crystal, case, method, remark, result
amorphous HfO2 with 6.7×10¹⁴ OH/cm², "reaction [CHO2]* + Hf(NMe2)4 → NMe2* + [CHO2]Hf(NMe2)3* (Hf(NMe2)4 = tetrakis(dimethylamido)hafnium) at a full inhibitor layer of HCOOH (bound by HCOOH + OH* → CHO2* + H2O; 6.7 per nm²), less one molecule per cell,, 1.19 nm² cell, gas at 10 Pa", transition-state theory on rev-vdW-DF2//r2SCAN+rVV10, "not checked against measurements; from a constrained structure, not a true saddle; one patch of a glass that a learned potential made; the product can fall back, so it assumes a further step that takes 1 s; with estimated vibrations", "log10 of the net rate per site in s⁻¹, ignoring competing reactions (250 °C) -8.1; log10 of the net rate per site in s⁻¹, ignoring competing reactions (350 °C) -10.2"
clean (100)-oriented TiN surface, "Si2Cl6 adsorbed on a full inhibitor layer of butanethiol (bound by BuSH → C4H9S* + ½ H2; 5.6 per nm²), less one molecule per cell,, 1.78 nm² cell, gas at 10 Pa", transition-state theory on r2SCAN+rVV10, not checked against measurements; the reference layer relaxed to a lower form; with estimated vibrations, "log10 of the equilibrium fractional coverage by the intact molecule, ignoring reactions (400 °C) -10.6"